Al1 Mn1 Pd1 Ru1 [No. 216], same cell size and shape as MnRuNiAl
functional: DFT-PBEsol
lowest Γ-point phonon frequency excluding acoustic modes (imaginary reported as negative): 224.5 1/cm

Bi4 Hg1 In4 Se1 [No. 160]
functional: HISS
mean atomic volume: 35.9 A^3/atom